First-principles data

Q: What does r²SCAN+rVV10 give for the (010) facet of Ni2 Ti13 (space group #2) (film thickness 12.8 Å)?
A: The vacuum work function is 3.46 eV.

Q: What does DFT (PBEsol) give for the (010) facet of Cd3 Hg2 S1 Te4 (space group #1) (film thickness 6.7 Å)?
A: The calculated smallest direct gap is 1.225 eV.